Simulation summary

Within r2SCAN+rVV10, monoclinic Tl2ZnI4 in P21, No. 4 is found to have a pressure coefficient of the band gap dE_g/dP of -166 meV/GPa, a calculated volumetric deformation potential of the energy gap of 2.54 eV, a calculated rate of change of the minimum vertical gap with the natural logarithm of volume of 3.58 eV and a bulk modulus B of 15.4 GPa. Within r2SCAN, rhombohedral Sr2Mg(BO3)2 in R-3m, No. 166 is found to have a pressure coefficient of the band gap dE_g/dP of 65.8 meV/GPa, a calculated volumetric deformation potential of the energy gap of -6.77 eV, a calculated rate of change of the minimum vertical gap with the natural logarithm of volume of -6.77 eV and a bulk modulus B of 103 GPa. tetragonal RbSn2Br5 in I4/mcm, No. 140 was studied in r2SCAN+rVV10, where its pressure coefficient of the band gap dE_g/dP equals -86.4 meV/GPa, its calculated volumetric deformation potential of the energy gap equals 1.34 eV and its bulk modulus B equals 15.5 GPa. Within r2SCAN+U, rhombohedral Sr3YFeO6 in R-3c, No. 167 is found to have a pressure coefficient of the band gap dE_g/dP of -10.9 meV/GPa, a calculated volumetric deformation potential of the energy gap of 1.21 eV, a calculated rate of change of the minimum vertical gap with the natural logarithm of volume of 1.15 eV, a d ln M/d ln V of 0.02 and a bulk modulus B of 111 GPa.